Computed values

crystal & case & theory & remark & Gibbs energy of the reactant complex relative to the separated reactants (25 °C) [kJ/mol] & Gibbs energy of the transition state relative to the separated reactants (Ge-O forms, H-O forms, Ge-H breaks and O-O breaks, 25 °C) [kJ/mol] & Gibbs energy of the product complex relative to the separated reactants (25 °C) [kJ/mol] \\
\hline
Ge-H bond oxidation by CH3CO3H with HF in aqueous solution, GeH$_2$(SiH$_3$)-H cluster model of SiGe & concerted oxidation pathway, 3 extra explicit waters, 1 mol L⁻¹ pre-associated etchant & PBE0-D3(BJ)/SMD//B3LYP-D4 & this method missed its lab check & 24.5 & 100.0 & -339.6 \\